Computed values

formula	space group	case	theory	remark	result
Re at the bcc Mo Σ5 (310)[001] symmetric tilt GB	-	one impurity atom per 0.78 nm²	GGA-PBEsol	the same calculation in r2SCAN missed its lab check	minimum segregation energy over all sites, relative to a substitutional site in bulk Mo (negative if bound) -0.17 eV
Mo-doped ZnO (P63mc, 2.78% of Zn sites substituted, 1.2×10²¹ cm⁻³)	-	ordered doping, neutral 3m-symmetry centers, lattice parameters constrained to undoped r2SCAN values, excluding spin-orbit coupling	r²SCAN	the same calculation in HSE06 missed its lab check	m*_opt ∥ c (undoped host, rigid bands, same n) 0.551 m_0; m_opt,⊥c (undoped host, RBA, matched electron concentration) 0.573 m_0
CdS (cadmium monosulfide)	P63mc, #186	(0001) I2 intrinsic stacking fault, normal strain of +3% across the plane (positive = tensile), σ_⊥ held at the resulting value and its work included, one per 49 Å in a periodic cell	TASK on r2SCAN geometries	not checked against measurements	calculated bandgap of the fault-free crystal 2.625 eV
an isolated pair of neutral Ar and Kr atoms	-	lowest electronic state found, head-on collision, by centre-of-mass energy	scalar-relativistic LDA	the same calculation in r2SCAN missed its lab check on noble gases' repulsion below 80 eV	internuclear separation at closest approach for E = 1000 eV 0.536 Å; internuclear separation at closest approach for E = 3000 eV 0.3615 Å
wet-etch step in which HF and H3O⁺ in water jointly break the Ti-O bond of the TiO2 cluster model TiF3-OTi(OH)3	-	1 M pre-complexed etchant, +3 explicit H2O, new metal-ligand bond forms first	r2SCAN-D4/SMD//B3LYP-D4	this method missed its lab check; the metal has fewer neighbors than in many solids, so may react far more easily than its film; the metal may hold too few waters; ωB97M-V's barriers on metals are below measured ones; forms with a further bridge, which can be much lower, were left out	Gibbs free energy barrier at 25 °C (largest rise from the reactants or any preceding minimum) 50.3 kJ/mol; base-10 logarithm of the per-bond Eyring rate in s⁻¹ at 25 °C and a pre-associated etchant concentration of 1 mol L⁻¹ 4.0
gaseous PtF4	-	-	PBE0-D3(BJ)	spin-orbit coupling is treated only roughly	dipole moment of the molecule, μ 0.00 D; E_HOMO -9.90 eV; calculated HOMO–LUMO gap 2.74 eV; zero-point energy (ZPE) 22.8 kJ/mol; standard molar entropy at 298 K 330 J/(mol K); calculated harmonic wavenumber of the strongest IR absorption band 696 cm^-1
Ge (germanium)	-	substitutional S impurity, at the measured lattice, charge +2, Td symmetry, atom: the defect's S, with 4 Ge as neighbours	r²SCAN	-	maximum eigenvalue of the atom's 3×3 on-site Hessian block (all other atoms frozen) 5.44 eV/Å²; self-force constant along the middle principal axis with the rest of the lattice frozen 5.41 eV/Å²; self-force constant along the softest principal axis with the rest of the lattice frozen 5.38 eV/Å²
InGaZnO4 in the amorphous phase	-	Ga atom (bonded to 5 O; to 4 O without the defect; 3.57 Å from the defect) at interstitial H (charge -1; as H on metal; nearest metals Zn at 1.7 Å, Ga at 1.7 Å, Ga at 3.1 Å, In at 3.4 Å and In at 3.4 Å)	HSE06 on r2SCAN geometries	such values missed their lab check; a learned potential made the glass; usually not the lowest form at this charge; includes a lasting rearrangement of the glass	⁷¹Ga quadrupolar coupling constant C_Q -15.6 MHz
gas-phase reaction Te(tBu)Cl → TeCl + tBu	-	-	ωB97M(2)//PBE0-D3(BJ)	spin-orbit coupling is treated only roughly	bond dissociation enthalpy at 298 K 214.5 kJ/mol
amorphous In-Zn mixed oxide with a molar In-to-Zn ratio of 1:1	-	O atom (neighbours Zn at 2.10 Å (which has 4 O), In at 2.11 Å (5 O), In at 2.16 Å (6 O), In at 2.25 Å (5 O); 2.43 Å from the defect) at interstitial H (charge 0; as H on metal; nearest metals Zn at 1.8 Å, Zn at 1.8 Å, In at 2.9 Å, In at 3.0 Å and Zn at 3.2 Å)	LAK on r2SCAN geometries	a learned potential made the glass; the structure isn't a minimum in HSE06; this form is never the stable one in HSE06	¹⁷O isotropic hfcc -30.3 MHz; principal ¹⁷O HFCC (smallest in magnitude) -16.4 MHz; intermediate-magnitude principal value of the ¹⁷O hyperfine tensor -16.6 MHz; largest-magnitude ¹⁷O A-tensor principal component -57.7 MHz
otherwise H-covered Si(001)-2×1, with its top layer of Ge	-	reaction SiH2* → Si* + H2(g) (elimination from an adsorbed fragment; the group's H leaves with one of its own H atoms) bridging neighbouring atoms of two dimers in one row (Ge and Ge), 2.36 nm² cell	RPBE//r2SCAN+rVV10	not checked against measurements	barrier height 1.87 eV; E_a,rev (from adsorbed products) 0.92 eV
magnesium rhodium arsenide Mg4Rh7As6	Im-3m, #229	relaxed using the r2SCAN functional	r2SCAN+SOC + Boltzmann transport with a constant mean free path	the same calculation in r2SCAN missed its lab check	295 K Hall concentration (unsigned, from the mean Hall coefficient) 1.28 ×10²² cm⁻³; Hall mobility at 295 K divided by the mean free path in nm 1.67 cm² V⁻¹ s⁻¹
3C-SiC	F-43m	Co on C's site, charge +1, Co relaxed off the site, like an interstitial beside a vacancy, no free-carrier scattering, 1e20 defects/cm³	PBEsol (partly with r2SCAN force constants) + T-matrix and Boltzmann transport	the same calculation in r2SCAN missed its lab check on dopants that give free carriers; the defect's scattering is probably a little low; from a small supercell, whose images affect the defect strongly; rough, as a distortion around the defect is nearly unstable	average phonon-defect scattering rate at 2 THz due to force-constant changes only 9.5 ns⁻¹; average phonon-defect scattering rate at 3 THz due to force-constant changes only 440 ns⁻¹; average phonon-defect scattering rate at 4 THz due to force-constant changes only 40 ns⁻¹; average phonon-defect scattering rate at 6 THz due to force-constant changes only 57 ns⁻¹; average phonon-defect scattering rate at 8 THz due to force-constant changes only 140 ns⁻¹; average phonon-defect scattering rate at 12 THz due to force-constant changes only 140 ns⁻¹
InP (indium monophosphide)	-	P vacancy defect, charge +2, spin 1/2, about C3v symmetry, nucleus: In with 3 P at 2.51 Å, 4.64 Å from the atom with the most spin	DD-PBE0 on HSE06 geometries	this charge is never the stable one; the isotropic part lacks core polarization	A_iso(¹¹⁵In) 49.5 MHz; anisotropic ¹¹⁵In hyperfine interaction constant b (A∥ = a + 2b) 33.5 MHz
amorphous In-Ga-Zn oxide (In:Ga:Zn = 1:1:2)	-	O atom (bonded to 1 In and 3 Zn; 3.25 Å from the defect) at an O vacancy (charge +2; the missing O was bonded to 1 In, 1 Ga and 2 Zn; nearest metals Zn at 1.8 Å, In at 2.3 Å, Zn at 2.5 Å, Zn at 3.0 Å and Ga at 3.1 Å)	HSE06 on r2SCAN geometries	such values missed their lab check; a learned potential made the glass; includes a lasting rearrangement of the glass	¹⁷O quadrupolar coupling constant C_Q 5.47 MHz
isolated Se⁰–Cs⁰ atom pair	-	lowest-energy state found, ratio of the interatomic potential to the unscreened nuclear repulsion	scalar-relativistic r2SCAN	not checked against measurements	screening function at an interatomic distance of 0.3 Å 0.121; screening function at an interatomic distance of 0.35 Å 0.0962; screening function at an interatomic distance of 0.4 Å 0.0761; screening function at an interatomic distance of 0.45 Å 0.0604; screening function at an interatomic distance of 0.5 Å 0.0491; screening function at an interatomic distance of 0.6 Å 0.0339
gas-phase protolysis Rh(CH2CHCHCH2)Cp + HCOOH → Rh(CH2CHCHCH2)(HCOO) + CpH	-	-	r2SCAN-D4//ωB97X-D3(BJ)	the same calculation in ωB97M-V missed its lab check on activation energies; the saddle lies below the separated products	activation enthalpy at 298 K relative to the separated reactants on the singlet surface 83.6 kJ/mol
adsorbate-free α-Al2O3(0001)	-	reaction Al(OCH3)2* + CH3OH(g) → Al(OCH3)3* + H* (on O) at a top Al atom (originally bonded to 3 O), simulation cell with a 1.37 nm² cross-section parallel to the surface	ωB97M-V//r2SCAN+rVV10	not checked against measurements	reaction energy of the ligand's uptake -2.42 eV
polar orthorhombic (Pca21) Hf0.5Zr0.5O2 with Ba on 3.12% of the cation sites and compensating vacancies on 1.56% of the O sites	-	stress-free, one quasi-random Zr16Hf15BaO63 cell, uniform polarization reversal with the polar and spacer layers swapping roles	r2SCAN+rVV10	-	V_TS per cation 34.01 Å³; calculated band-gap energy (at the transition state) 4.34 eV
an isolated pair of neutral C and Na atoms	-	lowest electronic state found, positive if the Na end is positive	scalar-relativistic r2SCAN	-	dipole moment function μ(R) at R = 0.07 Å -0.62 D; dipole moment function μ(R) at R = 0.1 Å -1.04 D; dipole moment function μ(R) at R = 0.125 Å -1.33 D; dipole moment function μ(R) at R = 0.15 Å -1.56 D; dipole moment function μ(R) at R = 0.2 Å -1.84 D; dipole moment function μ(R) at R = 0.25 Å -2.72 D
amorphous In-Ga mixed oxide with a molar In-to-Ga ratio of 1:2	-	O atom (bonded to 1 In and 2 Ga; 3.90 Å from the defect) at an O vacancy (charge 0; the missing O was bonded to 4 In; nearest metals In at 1.9 Å, In at 2.1 Å, In at 2.2 Å, Ga at 3.3 Å and In at 3.6 Å)	r²SCAN	not checked against measurements; a learned potential made the glass; with the core hole its sign may differ	O 1s XPS binding energy shift (initial-state approximation) referenced to the mean of all O sites in the defect-free film 0.50 eV; ΔE_B(O 1s, initial state) with respect to the same site in the defect-free cell 0.01 eV
C-type scandium sesquioxide	-	N substitutional on O, charge -1, atom: O with 4 Sc at 2.06 to 2.17 Å, 2.8 Å from the defect	r²SCAN	-	ground-state Bader charge of O -1.38 e; Bader charge difference Δq of O (defective minus pristine crystal) 0.00 e
reaction Ni(iPr-dad)* → Ni(CH3CH(CH3)NCHCHNC(CH3)CH3)* + H* on Ni(111)	-	iPr-dad: 1,4-diisopropyl-1,4-diazabutadiene	harmonic transition-state theory on rev-vdW-DF2	this method missed its lab check on barriers	log₁₀ of the forward rate constant k_f (s⁻¹) at 200 °C 8.7; log₁₀ of the forward rate constant k_f (s⁻¹) at 300 °C 9.5; log₁₀ of the forward rate constant k_f (s⁻¹) at 400 °C 10.0; common logarithm of the rate constant of the back reaction in s⁻¹ per site, at 300 °C and unit coverages 7.4
reaction AlH2(Me-amd)* → AlH(Me-amd)* + H* on Ir(111)	-	Me-amd: N,N'-dimethylacetamidinate	harmonic transition-state theory on rev-vdW-DF2	this method missed its lab check on barriers; a bond is so stretched that an adsorbate may be little more than its pieces	log₁₀ of the forward rate constant k_f (s⁻¹) at 200 °C 12.7; log₁₀ of the forward rate constant k_f (s⁻¹) at 300 °C 12.8; log₁₀ of the forward rate constant k_f (s⁻¹) at 400 °C 12.9; common logarithm of the rate constant of the back reaction in s⁻¹ per site, at 300 °C and unit coverages 12.5
TiI2⁺ → TiI⁺ + I (gas phase)	-	-	ωB97M-V//ωB97X-D3(BJ)	not checked against measurements; includes a large, rough spin-orbit shift	energy of dissociation at 0 K 2.29 eV
copper at the coincidence-lattice interface of iridium (111) with the (0001) face of β-phase Si3N4	-	1 solute per 1.60 nm², 25:3 surface unit cell match, twist angle 30°, Si3N4 strain 3.2% and 3.2%	GGA-PBEsol	the same calculation in r2SCAN missed its lab check; an idealized interface, with no sites tried inside the Si3N4	Rice-Wang change in work of separation per solute atom, solute on the Ir fracture surface (negative if embrittling) 0.58 eV
cubic boron monoarsenide	-	Be substitutional on B, defects of charge -1 at 1 × 10²⁰ cm⁻³, no scattering by free electrons or holes	HSE06 (partly with r2SCAN force constants) + T-matrix and Boltzmann transport	the same calculation in r2SCAN missed its lab check on dopants that give free carriers	200 K lattice thermal conductivity 413 W m-1 K-1; 400 K lattice thermal conductivity 266 W m-1 K-1; 600 K lattice thermal conductivity 204 W m-1 K-1
vacant O site with NH introduced, near the interface of amorphous Al2O3 on amorphous InGaZnO4	-	at a depth of 1.5 Å in amorphous InGaZnO4 from interface 1	HSE	one site in one model; a nearby site is lower; a lower state of another sort isn't counted; a lower structure may be missing; the passivant doesn't stay bonded at the defect; includes a wider rearrangement of the stack; not checked against measurements	E_bind(NH) (relative to the isolated radical, Fermi energy at the VBM of amorphous InGaZnO4, positive if exothermic) 5.67 eV
pseudomorphic Pd/Zr(0001)	-	-	r2SCAN+rVV10	this method missed its lab check on wetting; the slab's magnetism may be an artefact; this method wrongly makes the bulk metal magnetic	ΔE per atom for adding monolayer 1 from unstrained bulk metal (< 0 for wetting) -0.97 eV; energy per atom to add ML 2, referenced to strain-free bulk metal 0.72 eV; energy per atom to add ML 3, referenced to strain-free bulk metal 0.37 eV; difference in surface energy between the 1 ML-covered and clean substrate, film atoms referenced to the bulk metal -1.72 J/m2
antipolar orthorhombic (Pbca) Hf0.5Zr0.5O2 with Ca on 3.12% of the cation sites, compensating vacancies on 1.56% of the O sites and uncompensated vacancies on 1.56% of the O sites	-	stress-free, one quasi-random Zr16Hf15CaO62 cell	GGA-PBEsol	not checked against measurements	calculated band-gap energy (counting any defect levels) 1.28 eV
the gas-phase ion-pair formation e⁻ + dmp → (CH3)2NCH2CH2CH⁺ (rearranged) + H⁻ + e⁻	-	parent molecule: 3-dimethylaminopropyl radical	CCSD(T)//ωB97X-D3(BJ)	not checked against measurements	0 K thermochemical limit for the reaction 8.40 eV
amorphous SiO2 network averaging 1/6 OH group per Si atom (model stoichiometry Si36O75H6)	-	one Ar atom, at rest in the lowest-energy site of one cell, centered 3.29 Å from the nearest atom of the pristine glass, shortest contact Ar–O 3.30 Å	r2SCAN+rVV10	the glass is a bond-switching model	harmonic vibrational frequency of the guest's highest mode with the glass atoms frozen 60 cm^-1; 2nd highest harmonic frequency from the guest-only partial Hessian 50 cm^-1; 3rd highest guest harmonic frequency in the frozen-host approximation 20 cm^-1